* sigma-9 (114)[1$\bar{1}$0] symmetric tilt grain boundary in bcc Mo containing Ag, substituting for Mo 1.5 Å from the boundary plane, one solute atom per 0.84 nm²: DFT (r2SCAN) (remark: this method missed its lab check) E$_{seg}$ relative to a substitutional site in bulk Mo (negative if bound) -0.48 eV